Compound, Symmetry, System, Functional, Remark, Energy relative to the C2/m ordering with 67% unlike pairs [meV/atom]
Ag1 Al3 Na2 O6, "C2/m, monoclinic", "C2/m site ordering, fraction of unlike pairs = 56%", r2SCANh, doubtful: it includes the strain energy of another functional's geometry, -3.465